{"compound": "MgPt7Sb2", "space_group": "I4/mmm", "method": "r²SCAN", "formation energy from the elements [eV per atom]": -0.46}
{"compound": "C₄H₁₁BBrF₄N", "space_group": "P2₁/m", "method": "r2SCAN+rVV10", "formation energy from the elements [eV per atom]": -0.87}
{"compound": "Al₃AgSc₄", "space_group": "I4/mmm", "method": "r²SCAN", "formation energy from the elements [eV per atom]": -0.42}
{"compound": "Zn₂PtTi₂", "space_group": "I4/mmm", "method": "r²SCAN", "formation energy from the elements [eV per atom]": -0.52}